Task: estimate the r2SCAN+rVV10 result for NH3 adsorbed on bare ZrN(100) (coverage 0.73 per nm², intact) (remark: the program warned about an electronic state).
Answer: closest bonding distance of adsorbate N to surface Zr 2.44 Å and largest adsorption-induced change in N-H bond length 0.003 Å

Q: What does r2SCAN+rVV10 give for benzotriazole adsorbed on bare monoclinic ZrO2(-111) (molecular adsorption, coverage 0.75 nm⁻²)?
A: The closest bonding distance of adsorbate N to surface Zr is 2.48 Å and the largest N-N bond length change upon adsorption is -0.034 Å.